Simulation summary

Q: What does SevenNet-0 (machine-learned potential) give for Si substituting for Al (site 2 of 3) in In4Al3P3As4 (space group Cm) (1 in 9)?
A: The ΔE_sub is 1.16 eV.

Task: estimate the TM result for a cadmium-on-mercury substitution (Cd_Hg) in HgMgTe2 (space group Pmn21, #31) (1 out of 8) (remark: doubtful: it includes the strain energy of another functional's geometry).
Answer: ΔE_sub -0.55 eV

Task: estimate the SCAN+rVV10 result for a nitrogen-on-oxygen substitution (N_O) (next to 2 Ca and 2 Sn) in Sn2Ca3O7 (space group Cmc21, #36) (1 out of 14) (remark: doubtful: it includes the strain energy of another functional's geometry).
Answer: ΔE_sub 5.10 eV

Task: estimate the MACE-MPA-0 (machine-learned potential) result for Cd substituting for In (site 2 of 2) in NaScIn2Cl6 (space group R3) (1 in 8).
Answer: ΔE_sub 1.05 eV

Q: What does HSE06 give for a silicon-on-carbon substitution (Si_C) in Sc4C2SSe (space group P-6m2, #187) (1 out of 8)?
A: The ΔE_sub is 1.81 eV.

Task: estimate the r2SCAN result for a bismuth-on-antimony substitution (Bi_Sb) (8-fold site) in RbSb (space group P21/c, #14) (1 out of 16).
Answer: ΔE_sub 0.21 eV

Task: estimate the r2SCAN result for a cadmium-on-silver substitution (Cd_Ag) (site 1 of 2) in HgAg2GeTe4 (space group I-4, #82) (1 out of 8).
Answer: ΔE_sub -0.29 eV

Q: What does optB86b-vdW give for a gold-on-palladium substitution (Au_Pd) (4-fold site) in Pd3MgCa2As4 (space group P-4m2, #115) (1 out of 12) (remark: doubtful: it includes the strain energy of another functional's geometry)?
A: The ΔE_sub is 0.45 eV.

Task: estimate the vdW-DF-cx result for Ag substituting for Pt in PtPdGe4 (space group R-3m) (1 in 4) (remark: doubtful: it includes the strain energy of another functional's geometry).
Answer: ΔE_sub 1.76 eV

Q: What does r2SCAN+rVV10 give for an antimony-on-cobalt substitution (Sb_Co) in B20 cobalt monosilicide (space group P213, #198) (1 out of 16)?
A: The ΔE_sub is 6.86 eV.

Task: estimate the PET-OMat-S (machine-learned potential) result for a zinc-on-palladium substitution (Zn_Pd) (next to 12 Cu) in Cu7Pd3 (space group P-1, #2) (1 out of 9).
Answer: ΔE_sub 0.05 eV

Task: estimate the r2SCAN result for a sodium-on-barium substitution (Na_Ba) in 2H-barium nickel trioxide (1 out of 6).
Answer: ΔE_sub 5.32 eV

Q: What does HSE06 give for an aluminum-on-iron substitution (Al_Fe) in IrFeV6 (space group Pm-3, #200) (1 out of 4) (remark: doubtful: it includes the strain energy of another functional's geometry)?
A: The ΔE_sub is -1.44 eV.

Q: What does optB88-vdW give for an antimony-on-selenium substitution (Sb_Se) (site 2 of 3) in WTaSSe3 (space group P-3m1, #164) (1 out of 18) (remark: doubtful: it includes the strain energy of another functional's geometry)?
A: The ΔE_sub is 2.15 eV.

Q: What does r2SCAN+SOC give for an arsenic-on-germanium substitution (As_Ge) (site 1 of 3) in Rh5Ge7 (space group I4mm, #107) (1 out of 21) (remark: doubtful: it includes the strain energy of another functional's geometry)?
A: The ΔE_sub is -0.26 eV.

Task: estimate the PBEsol result for an antimony-on-cadmium substitution (Sb_Cd) in wurtz-stannite CdAg2SiS4 (1 out of 4).
Answer: ΔE_sub 2.06 eV

Task: estimate the rev-vdW-DF2 result for Zn substituting for Ga (site 2 of 8) in Ga8PAs7 (space group Cm) (1 in 16) (remark: doubtful: it includes the strain energy of another functional's geometry).
Answer: ΔE_sub 0.62 eV

Task: estimate the MACE-MPA-0 (machine-learned potential) result for a molybdenum-on-hafnium substitution (Mo_Hf) in ZnNiRhHf (space group I-4m2, #119) (1 out of 8).
Answer: ΔE_sub 1.93 eV

Task: estimate the mBEEF result for Ni substituting for Co in Ta2CrCo3 (space group R-3m) (1 in 12) (remark: doubtful: it includes the strain energy of another functional's geometry).
Answer: ΔE_sub 0.05 eV

Q: What does HSE06 give for a chromium-on-iron substitution (Cr_Fe) in FeScGe (space group P4/nmm, #129) (1 out of 8) (remark: doubtful: it includes the strain energy of another functional's geometry)?
A: The ΔE_sub is 0.28 eV.

Q: What does PBEsol give for an iron-on-manganese substitution (Fe_Mn) in dimanganese boride (Mn2B) (space group I4/mcm, #140) (1 out of 16)?
A: The ΔE_sub is 0.29 eV.

Q: What does HSE06 give for a nickel-on-silicon substitution (Ni_Si) in ZnHf2Si (space group P-1, #2) (1 out of 8) (remark: doubtful: it includes the strain energy of another functional's geometry)?
A: The ΔE_sub is 1.90 eV.

Q: What does PET-OMat-S (machine-learned potential) give for a molybdenum-on-chromium substitution (Mo_Cr) (site 1 of 2) in Cr2Nb2HfN5 (space group R3m, #160) (1 out of 8)?
A: The ΔE_sub is 0.39 eV.

Task: estimate the vdW-DF2 result for Ga substituting for Zn in LiNbO3-type ZnGeO3 (space group R3c) (1 in 8).
Answer: ΔE_sub -0.25 eV

Q: What does HSE06 give for C substituting for B in Ba2AgB2O6 (space group C2/m) (1 in 6)?
A: The ΔE_sub is 0.96 eV.

Task: estimate the OFR2 result for Ag substituting for Au in Zr2AuAl2 (space group C2/m) (1 in 6) (remark: doubtful: it includes the strain energy of another functional's geometry).
Answer: ΔE_sub 1.13 eV

Q: What does PET-MAD-S 1.6 (machine-learned potential) give for a cadmium-on-indium substitution (Cd_In) (site 3 of 5) in Sn3In5Au4 (space group Cm, #8) (1 out of 15)?
A: The ΔE_sub is -0.05 eV.

Task: estimate the HSE06 result for a vanadium-on-tantalum substitution in MoWTaP3 (space group R3, #146) (1 out of 4).
Answer: ΔE_sub 0.05 eV

Task: estimate the PBEsol result for a selenium-on-oxygen substitution (Se_O) (6-fold site) in TiNaCsO3 (space group Cmcm, #63) (1 out of 24).
Answer: ΔE_sub 3.41 eV

Q: What does optPBE-vdW give for a magnesium-on-titanium substitution (Mg_Ti) (next to 1 Al, 12 Fe and 3 Ti) in AlFe8Ti3 (space group P3m1, #156) (1 out of 9) (remark: doubtful: it includes the strain energy of another functional's geometry)?
A: The ΔE_sub is 1.12 eV.

Q: What does WC give for a nickel-on-palladium substitution (Ni_Pd) in Sn3Au2Pd (space group R-3c, #167) (1 out of 4) (remark: doubtful: it includes the strain energy of another functional's geometry)?
A: The ΔE_sub is 1.01 eV.

Q: What does r2SCAN give for La substituting for Ba in BaSrGe2 (space group Pmc21) (1 in 8)?
A: The ΔE_sub is -0.22 eV.